Calculated properties

At the ωB97X-D3(BJ) level, gaseous BiS (name: bismuth monosulfide) shows a Bi-S distance of 2.262 Å.